Calculated properties

Compound  Functional  Result
substitutional As on Si site 4 (1 Ti and 4 Si neighbors) in layer 2 of the a-Ti₀.₆₂Si₀.₃₈/Si interface (sample 2)  r²SCAN (VASP, relaxed)  segregation energy from the bulk -0.453 eV; shift of the electron barrier -0.0435 eV; volume added by the dopant 7.68 Å³
S migration along the Si⁰–Si²⁺–Ge path (Ge substituting for O) at the Si(001)/SiO₂ interface (model B, entry 45, Si–Si bond length 2.33 Å, Si–O–Si bond angle 149°)  HSE06  formation energy relative to the atom in crystalline Si -1.29 eV; energy change in the hop -0.704 eV; migration barrier 1.67 eV
Ga for Ge in plane 3 (site 5, with 2 Ge and 2 Si as neighbours) at a contact of amorphous Ti0.50(Si,Ge)0.50 on Si0.5Ge0.5, wide sample 7  r²SCAN (VASP, relaxed)  segregation energy from the bulk -0.204 eV; shift of the electron barrier 0.199 eV; volume added by the dopant -1.27 Å³
Cu Σ3(110) twist GB (structure 2) containing interstitial S at site 3 and a monovacancy on the small-volume site  r²SCAN (our DFT code, relaxing)  segregation energy per defect -0.902 eV; boundary energy 0.471 J/m²; excess volume 0.830 Å
oxygen on the (0001) face of rhenium subjected to -2% strain  BEEF-vdW (Quantum ESPRESSO)  O adsorption energy at 1/4 ML -3.41 eV; O adsorption energy from 1/4 to 1/2 ML -3.33 eV; change in work function at 1/4 ML 0.25 eV; upright O vibration at 1/4 ML 533 cm⁻¹
P jump along Si(0)-Si(2+)-O in model A of the SiO₂/Si(001) interface (entry 34, with Si-Si bond length 2.38 Å and Si-O-Si bond angle 142°)  PET-MAD (a learned potential)  energy change in the hop 1.19 eV; migration barrier 1.76 eV
S substituting for Si in atomic plane 2 of the interface between amorphous Ti₀.₅₀(Si,Ge)0.50 and Si₀.₅Ge₀.₅ (site 1, coordinated by 2 Ge and 2 Si, sample 12)  PET-MAD (a learned potential, unrelaxed)  segregation energy from the bulk -0.724 eV
COF₂ release from H₃Si-OCF₃  MP2 (PySCF, basis: jun-cc-pV(Q+d)Z)  barrier 1.398 eV; reaction energy -0.159 eV
wide sample 6 of the Si₀.₅Ge₀.₅/amorphous Ti₀.₅₀(Si,Ge)0.50 interface with Sb in place of Si at site 1 of layer 4 (surrounded by 1 Ge and 3 Si)  r²SCAN (VASP, relaxed)  segregation energy from the bulk -0.616 eV; shift of the electron barrier -0.410 eV; volume added by the dopant 10.9 Å³
Pd diffusion along the Si³⁺-Si³⁺-O path at the Si(001)/SiO₂ interface (model B, entry 1, Si-Si bond length 2.26 Å, Si-O-Si bond angle 123°) under +2.0% strain  PET-MAD (a learned potential)  energy change in the hop 1.46 eV; migration barrier 1.74 eV
Al for Si in plane 5 (site 1, with 1 Ge and 3 Si as neighbours) at a contact of amorphous Ti0.33(Si,Ge)0.67 on Si0.5Ge0.5, sample 4  a tunnelling model on HSE06 with spin–orbit coupling  log10 of the contact resistivity in Ω cm² -9.38
Si hopping along O-Ge(for Si⁴⁺)-NH(for O) at a Si(110)/SiO2 interface, model D (around 28: Si-O-Si 158° and 135°) at +3.8% strain  r²SCAN (VASP, relaxed, arrangements: 3)  formation energy relative to the atom in crystalline Si 2.49 eV; energy change in the hop -0.857 eV
Pt/Ag/Au(111) surface (one Pt layer) with adsorbed oxygen  r²SCAN (our DFT code)  O adsorption energy at 1/4 ML -1.78 eV; O adsorption energy from 1/4 to 1/2 ML -0.948 eV; O adsorption energy from 1/2 to 1 ML 0.638 eV; upright O vibration at 1/4 ML 409 cm⁻¹
monolayer Pt/Ir(111) surface with oxygen adsorbed from 1000 L of O₂ at 350 K  kinetic Monte Carlo on BEEF-vdW (Quantum ESPRESSO)  oxygen coverage 0.00 ML
Mo Σ3(112) grain boundary with a vacancy at the loose site and substitutional S at the tight site (2-fold supercell)  r²SCAN (our DFT code, on a learned potential's structure)  specific resistance 1.461 fΩ m²
C in a void of the film (site 2, with no as neighbours) at a contact of amorphous Ti0.33Si0.67 on Si, sample 4  PET-MAD (a learned potential, unrelaxed)  segregation energy from the bulk 1.56 eV